| Formula | Space group | Case | Method | Result |
|---|---|---|---|---|
| Zn3Be2S4Se | R3m | neutral sulfur vacancy (V_S) (site 4 of 4), calculated in a cell of 40 atoms | r2SCAN | average outward relaxation of the first-neighbor shell around the defect -0.222 Å; maximum change in position of a host atom 0.401 Å |
| lithium iron arsenide (LiFeAs) | P4/nmm | - | PBE | net magnetic moment μ 0.14 μ_B/atom |
| ZnMg5O6 | C2/m | nitrogen incorporated on the oxygen sublattice (N_O) (next to 4 Mg and 2 Zn), substitution level 1/12 | r2SCAN | net spin magnetic moment per cell 1 μB; largest on-site spin moment 0.444 μB |
| ThCr2Si2-type Co2LaP2 | - | - | PBE | density of states N(E) averaged over approximately EF ± 0.4 eV 0.794 states/eV per atom |